DFT results

compound; space group; method; result
monoclinic Ag3RhCl6 (silver rhodium chloride); P21/c; HSE06; calculated band gap 2.5 eV
cubic Na2AlOsO6 (sodium aluminum osmium oxide); Fm-3m; r2SCAN; enthalpy of formation -1.9 eV per atom